First-principles data

With HSE06, we obtain for interstitial Co (Co_i) in m-HfO2 (charge +2, spin 1/2, about Ci symmetry, nucleus: Co with 4 O at 1.87 to 1.89 Å and 2 Hf at 2.53 Å, part of the defect and with the most spin) (remark: transition-metal guests' couplings missed their lab check; the orbital term is left out, and may be large) a ⁵⁹Co isotropic hyperfine parameter a of 207 MHz and a ⁵⁹Co dipolar hyperfine term A_dip (A∥ = A_iso + 2A_dip) of 165 MHz.